Simulation summary

Q: What does PBEsol give for a random distribution of Sb on the Ta sublattice of Ta (Im-3m) (12.0 defects per 100 lattice sites)?
A: The RMS atomic displacement from lattice sites is 0.11 Å and the maximum principal strain across cells, referenced to the volume-matched perfect crystal, with an uncertainty of up to 2 percentage points is 0.3 %.

Q: What does PBEsol give for a random distribution of In on the Si sublattice of CoSi2 (Fm-3m) (c = 2.9/100 per lattice site, or 4% relative to Si sites only)?
A: The RMS atomic displacement from lattice sites is 0.08 Å and the maximum principal strain across cells, referenced to the volume-matched perfect crystal, with an uncertainty of up to 2 percentage points is 0.9 %.

Q: What does PBEsol give for a random distribution of Zr on the Ru sublattice of Ru (P63/mmc) (3.1 defects per 100 lattice sites)?
A: The RMS atomic displacement from lattice sites is 0.05 Å and the maximum principal strain across cells, referenced to the volume-matched perfect crystal, with an uncertainty of up to 2 percentage points is 0.2 %.

Task: estimate the PBEsol result for a random distribution of Ti on the Al sublattice of AlRu (Pm-3m) (c = 11.8/100 per lattice site, or 24% relative to Al sites only).
Answer: RMS atomic displacement from lattice sites 0.03 Å and maximum principal strain across cells, referenced to the volume-matched perfect crystal, with an uncertainty of up to 2 percentage points 0.1 %